First-principles data

r²SCAN+rVV10 with HSE06 band edges gives TiO$_2$ (100) [P4$_2$/mnm] grown on AlTaO$_4$ (010) a valence offset (film less substrate) of 0.0985 eV and a conduction offset (film less substrate) of -1.51 eV. r²SCAN+rVV10 with HSE06 band edges predicts that InN (10$\bar{1}$0) grown on ZnGa$_2$O$_4$ (111), lattice match 2 has a valence offset (film less substrate) of 1.82 eV and a conduction offset (film less substrate) of -1.91 eV. r²SCAN+rVV10 with HSE06 band edges gives ZnF$_2$ (100) grown on K$_2$S$_3$ (110) a valence offset (film less substrate) of -4.25 eV and a conduction offset (film less substrate) of -0.463 eV. r²SCAN+rVV10 with HSE06 band edges gives Fm-3m LiI(100) on P-4m2 InGaAs2(001) [zincblende (100)], fit 2 a valence offset (film less substrate) of -1.99 eV and a conduction offset (film less substrate) of 2.42 eV.